DFT results

crystal & symmetry & case & theory & remark & result \\
\hline
rhombohedral indium gallium zinc oxide (ZnInGaO₄) & No. 160 & Y incorporated on the Ga sublattice (Y_{Ga}) & HSE06 & - & d_min(Y–O), q = 0 2.11 angstrom; yttrium displacement from the lattice site in the 0 charge state 0.05 angstrom \\
a-SiO₂ (4.1 OH/nm²) & - & reaction O-H* + Ru(tmm)(CO)3 → O-Ru(CO)3(tmm·H)* (Ru(tmm)(CO)3 = tricarbonyl(trimethylenemethane)ruthenium) at a full inhibitor layer of methanesulfonic acid (bound by MeSO3H + OH* → CH3SO3* + H2O; 3.4 per nm²), less one molecule per cell,, slab cell with a surface area of 1.45 nm² & ωB97M-V//r2SCAN+rVV10 & not checked against measurements; one patch of a glass that a learned potential made; the slab has a lower form & reaction energy before product desorption, relative to the separated reactants -0.28 eV \\
4H-silicon carbide & No. 186 & Nb incorporated on the Si sublattice (Nb_{Si}), 2a site, 4-fold coordinated by C, average neighbour distance 1.88 Å, with elemental reservoirs & r2SCAN with HSE06 band edges & not checked against measurements & formation energy with the Fermi level at midgap 2.58 eV; thermodynamically stable charge state at E_F = E_VBM + E_g/2 1 e \\
surface decomposition of SiBrCl₂* to SiBrCl* + Cl* on the Si termination of tetragonal-phase WSi₂(112) & - & - & rev-vdW-DF2 & this method missed its lab check & activation energy from the adsorbed reactant 0.17 eV \\
Mn at the (112̄3)[11̄00] symmetric tilt grain boundary in hcp Ru & - & substitutional (Ru replaced), solute loading 3.63 atoms per nm² & LDA + Landauer transport & the same calculation in r2SCAN missed its lab check on pure metals' clean boundaries; what a magnetic solute adds depends strongly on the functional; may not be converged & spin-up areal resistance 1.22 fΩ m²; spin-down channel area-specific resistance 1.28 fΩ m² \\
a-HfO₂ (6.7 OH/nm²) & - & reaction MoO2Cl2 → MoO2Cl* + Cl* at a full inhibitor layer of butylphosphonic acid (bound by BuPO3H2 + OH* → PC4H10O3* + H2O; 3.3 per nm²), 1.19 nm² supercell, gas pressure 10 Pa & transition-state theory on rev-vdW-DF2//r2SCAN+rVV10 & not checked against measurements; an unconfirmed saddle; one patch of a glass that a learned potential made; with estimated vibrations & log10 of the forward rate constant from the adsorbed state (s⁻¹) at 400 °C 7.8 \\
amorphous Ga-Zn oxide (Ga:Zn = 1:5) & - & O atom (bonded to 2 Ga and 1 Zn; 2.87 Å from the defect) at interstitial H (charge -1; as H on metal; nearest metals Zn at 1.6 Å, Zn at 1.8 Å, Zn at 1.9 Å, Zn at 3.3 Å and Zn at 3.4 Å) & r²SCAN & such values missed their lab check; a learned potential made the glass; usually not the lowest form at this charge; the sign means little, as η is near 1 & ¹⁷O QCC (C_Q) -4.47 MHz; asymmetry parameter of the nuclear quadrupole interaction 0.95 \\
one Ag atom on free-standing monolayer h-BN with a single B vacancy & - & where it lands & r2SCAN+rVV10 & this method missed its lab check & perpendicular distance from the mid-plane of the sheet 1.54 angstrom \\
CaSi & Cmcm & interstitial Cl & GGA-PBEsol & not checked against measurements & relative formation energy of Cl (most stable site = 0) under extreme Ca-rich conditions, at which a native defect forms at no energy cost 2.21 eV; relative formation energy of Cl (most stable site = 0) under extreme Si-rich conditions, at which a native defect forms at no energy cost 0.39 eV; formation energy relative to the most stable Cl site, at the midpoint of the chemical potential range 0.94 eV \\
N-doped antipolar Pbca HfO₂ (3.12% of anion sites) with charge-compensating vacancies on 1.56% of the O sites & - & relaxed lattice, Hf₃₂O₆₁N₂ simulation cell & r2SCAN+rVV10 & - & Bader charge of Hf (average) 2.71 e; Bader charge of O (average) -1.37 e; Bader charge of N (average) -1.73 e \\
gas-phase reaction WCp2H2 + HF → WCp2HF + H2 & - & - & ωB97M-V//PBE0-D3(BJ) & - & reaction enthalpy at 298 K -12.7 kJ mol⁻¹; ΔG (298 K, 1 bar) -7 kJ mol⁻¹; ΔG (500 K, 1 bar) -4 kJ mol⁻¹; ΔG (700 K, 1 bar) -1 kJ mol⁻¹ \\
bare TiSi₂(001) in the C54 phase & - & reaction [C4H9S]* + Hf(NMe2)4 → NMe2* + [C4H9S]Hf(NMe2)3 (Hf(NMe2)4 = tetrakis(dimethylamido)hafnium) at a full inhibitor layer of butanethiol (bound by BuSH → C4H9S* + H*; 5.1 per nm²), less one molecule per cell,, 1.57 nm² supercell, gas pressure 10 Pa & transition-state theory on r2SCAN+rVV10 & not checked against measurements; from a constrained structure, not a true saddle; the slab has a lower form; the true top may be higher; with estimated vibrations & log10 of the site-normalized net reaction rate in s⁻¹ at 150 °C, with competing channels neglected -24.9; log10 of the site-normalized net reaction rate in s⁻¹ at 250 °C, with competing channels neglected -21.5; log10 of the site-normalized net reaction rate in s⁻¹ at 350 °C, with competing channels neglected -19.2 \\